amorphous SiO2 with 4.1 OH per nm², reaction O-H* + Ru(EtCp)(dmpd) → O-Ru(EtCp)* + Hdmpd (Ru(EtCp)(dmpd) = (2,4-dimethylpentadienyl)(ethylcyclopentadienyl)ruthenium) at a full inhibitor layer of acetic acid (bound by AcOH + OH* → C2H3O2* + H2O; 3.4 per nm²), less one molecule per cell,, 1.45 nm² cell, gas at 10 Pa / transition-state theory on r2SCAN+rVV10 (remark: not checked against measurements; one patch of a glass that a learned potential made; the slab has a lower form; with estimated vibrations) / Arrhenius activation energy for reaction from the adsorbed state (250 °C): 1.35 eV / log10(A / s⁻¹) for the reaction from the adsorbed state at 250 °C: 13.6 / log10[k(250 °C)/s⁻¹] for the adsorbed precursor state reacting: 0.6 / log10 of the backward rate constant (s⁻¹) at 250 °C: 4.2 / Arrhenius activation energy for product desorption into the gas phase at 250 °C: 1.34 eV / lg(A/s⁻¹), desorption of the gaseous product, T = 250 °C: 19.6
clean Ru(0001), reaction PhCOOH → C7H5O2* + H* (by O-H scission; PhCOOH = benzoic acid), 1.01 nm² surface unit cell, gas-phase pressure of 10 Pa / transition-state theory on rev-vdW-DF2//r2SCAN+rVV10 (remark: this method missed its lab check on sticking probabilities) / Arrhenius activation energy for reaction from the adsorbed state (250 °C): 0.30 eV / log10[k(250 °C)/s⁻¹] for the adsorbed precursor state reacting: 10.0 / log10 of the backward rate constant (s⁻¹) at 250 °C: 2.8 / log10 of the reaction probability per impingement at T = 250 °C: 0.0
amorphous Si$_3$N$_4$, surface groups: 4.3 NH$_2$/nm² + 4.3 NH/nm², reaction [C3H6Cl2Si]H* + RuO4 → [C3H6Cl2Si]ORuO2(OH)* at a full inhibitor layer of trichloro(propyl)silane (bound by Si(nPr)Cl3 + H* → SiC3H7Cl2* + HCl; 2.6 per nm²), 1.16 nm² surface unit cell, gas-phase pressure of 10 Pa / transition-state theory on rev-vdW-DF2//r2SCAN+rVV10 (remark: not checked against measurements; its edge-sharing tetrahedra may be unusually reactive; one patch of a glass that a learned potential made; the slab has a lower form; with estimated vibrations) / Arrhenius activation energy for reaction from the adsorbed state (250 °C): 1.03 eV / log10[k(250 °C)/s⁻¹] for the adsorbed precursor state reacting: 2.3 / log10 of the backward rate constant (s⁻¹) at 250 °C: -0.3 / log10 of the reaction probability per impingement at T = 250 °C: -11.0
clean W(110), reaction SiMe3Cl → C3H8ClSi* + H* (by C-H scission; SiMe3Cl = chlorotrimethylsilane), 1.13 nm² surface unit cell, gas-phase pressure of 10 Pa / transition-state theory on optB88-vdW//r2SCAN+rVV10 (remark: r2SCAN+rVV10 missed its lab check on sticking probabilities; with estimated vibrations) / Arrhenius activation energy for reaction from the adsorbed state (250 °C): 0.54 eV / log10[k(250 °C)/s⁻¹] for the adsorbed precursor state reacting: 7.0 / log10 of the backward rate constant (s⁻¹) at 250 °C: 2.8 / log10 of the reaction probability per impingement at T = 250 °C: -2.7